{"compound": "AgCuCdSiTe4", "space_group": "I-4", "method": "r2SCAN", "hole Fröhlich polaron binding energy [meV]": 6, "electron Fröhlich polaron binding energy [meV]": 3}
{"compound": "ordered AgSn0.5Ge0.5S2", "space_group": "Pmn2_1, No. 31", "method": "r2SCAN", "hole Fröhlich polaron binding energy [meV]": 30, "electron Fröhlich polaron binding energy [meV]": 30}
{"compound": "AgCdGaTe3", "space_group": "Cm, No. 8", "method": "r2SCAN", "hole Fröhlich polaron binding energy [meV]": 7, "electron Fröhlich polaron binding energy [meV]": 3}
{"compound": "wurtzite aluminum nitride", "method": "r2SCAN", "hole Fröhlich polaron binding energy [meV]": 172, "electron Fröhlich polaron binding energy [meV]": 80}
{"compound": "AgInS2", "space_group": "R-3m", "method": "r2SCAN", "hole Fröhlich polaron binding energy [meV]": 35, "electron Fröhlich polaron binding energy [meV]": 29}
{"compound": "Sc2WO6", "space_group": "P4_2/mnm, No. 136", "method": "r2SCAN", "hole Fröhlich polaron binding energy [meV]": 262, "electron Fröhlich polaron binding energy [meV]": 283}
{"compound": "rock-salt strontium oxide", "space_group": "Fm-3m, No. 225", "method": "r2SCAN", "hole Fröhlich polaron binding energy [meV]": 253, "electron Fröhlich polaron binding energy [meV]": 148}
{"compound": "MgZn2Te3", "space_group": "Cc", "method": "r2SCAN", "hole Fröhlich polaron binding energy [meV]": 19, "electron Fröhlich polaron binding energy [meV]": 10}
{"compound": "AgIn5Te4Se4", "space_group": "P-42m, No. 111", "method": "r2SCAN", "remark": "By 300 K the gap moves by over half of itself, which is too much for a theory of second order", "hole Fröhlich polaron binding energy [meV]": 20, "electron Fröhlich polaron binding energy [meV]": 6}
{"compound": "ZnSnAsP", "space_group": "I2_12_12_1, No. 24", "method": "r2SCAN", "hole Fröhlich polaron binding energy [meV]": 6, "electron Fröhlich polaron binding energy [meV]": 2}
{"compound": "BaGe7P12", "space_group": "R-3", "method": "r2SCAN", "hole Fröhlich polaron binding energy [meV]": 9, "electron Fröhlich polaron binding energy [meV]": 11}
{"compound": "ordered Ga0.25Al0.75P", "space_group": "P-43m, No. 215", "method": "r2SCAN", "hole Fröhlich polaron binding energy [meV]": 20, "electron Fröhlich polaron binding energy [meV]": 20}
{"compound": "NaBa3NbO6", "space_group": "R-3c, No. 167", "method": "r2SCAN", "hole Fröhlich polaron binding energy [meV]": 407, "electron Fröhlich polaron binding energy [meV]": 205}
{"compound": "ordered AgGa0.5Al0.5Se2", "space_group": "I-4, No. 82", "method": "r2SCAN", "hole Fröhlich polaron binding energy [meV]": 19, "electron Fröhlich polaron binding energy [meV]": 9}
{"compound": "Ag2CdSiS4", "space_group": "I-42m, No. 121", "method": "r2SCAN", "hole Fröhlich polaron binding energy [meV]": 46, "electron Fröhlich polaron binding energy [meV]": 19}
{"compound": "Cs3MgH5", "space_group": "I4/mcm, No. 140", "method": "r2SCAN", "hole Fröhlich polaron binding energy [meV]": 217, "electron Fröhlich polaron binding energy [meV]": 230}
{"compound": "ordered AlTeI0.5Br0.5", "space_group": "Cm, No. 8", "method": "r2SCAN", "hole Fröhlich polaron binding energy [meV]": 34, "electron Fröhlich polaron binding energy [meV]": 27}
{"compound": "ordered In0.125Al0.875N", "space_group": "Cm, No. 8", "method": "r2SCAN", "hole Fröhlich polaron binding energy [meV]": 213, "electron Fröhlich polaron binding energy [meV]": 70}
{"compound": "ordered MoTe0.5S1.5", "space_group": "P3m1, No. 156", "method": "r2SCAN", "hole Fröhlich polaron binding energy [meV]": 2, "electron Fröhlich polaron binding energy [meV]": 2}
{"compound": "ordered Sn0.25Ge0.75O2", "space_group": "Immm, No. 71", "method": "r2SCAN", "hole Fröhlich polaron binding energy [meV]": 213, "electron Fröhlich polaron binding energy [meV]": 90}
{"compound": "TiS3 (titanium trisulfide)", "space_group": "P2_1/m, No. 11", "method": "r2SCAN", "hole Fröhlich polaron binding energy [meV]": 18, "electron Fröhlich polaron binding energy [meV]": 18}
{"compound": "Al2GeSe", "space_group": "I-42d, No. 122", "method": "r2SCAN", "hole Fröhlich polaron binding energy [meV]": 16, "electron Fröhlich polaron binding energy [meV]": 13}
{"compound": "CuAlTe2", "space_group": "I-42d", "method": "r2SCAN", "hole Fröhlich polaron binding energy [meV]": 8, "electron Fröhlich polaron binding energy [meV]": 5}
{"compound": "scheelite calcium tungstate", "method": "r2SCAN", "hole Fröhlich polaron binding energy [meV]": 292, "electron Fröhlich polaron binding energy [meV]": 322}
{"compound": "ZnAl2Te2Se2", "space_group": "C2, No. 5", "method": "r2SCAN", "hole Fröhlich polaron binding energy [meV]": 24, "electron Fröhlich polaron binding energy [meV]": 14}
{"compound": "ZnSiAsP", "space_group": "I212121", "method": "r2SCAN", "hole Fröhlich polaron binding energy [meV]": 7, "electron Fröhlich polaron binding energy [meV]": 7}
{"compound": "ZnMoTeO6", "space_group": "P2_12_12, No. 18", "method": "r2SCAN", "hole Fröhlich polaron binding energy [meV]": 342, "electron Fröhlich polaron binding energy [meV]": 200}
{"compound": "Cu3NbSe2S2", "space_group": "Cmm2", "method": "r2SCAN", "hole Fröhlich polaron binding energy [meV]": 4, "electron Fröhlich polaron binding energy [meV]": 5}
{"compound": "ordered In0.125Ga0.875As", "space_group": "F-43m, No. 216", "method": "r2SCAN", "hole Fröhlich polaron binding energy [meV]": 5, "electron Fröhlich polaron binding energy [meV]": 2}
{"compound": "BeBr2", "space_group": "Ibam", "method": "r2SCAN", "hole Fröhlich polaron binding energy [meV]": 137, "electron Fröhlich polaron binding energy [meV]": 56}
{"compound": "In4AsP3", "space_group": "P-43m", "method": "r2SCAN", "hole Fröhlich polaron binding energy [meV]": 10, "electron Fröhlich polaron binding energy [meV]": 4}
{"compound": "antifluorite magnesium germanide", "space_group": "Fm-3m, No. 225", "method": "r2SCAN", "hole Fröhlich polaron binding energy [meV]": 12, "electron Fröhlich polaron binding energy [meV]": 9}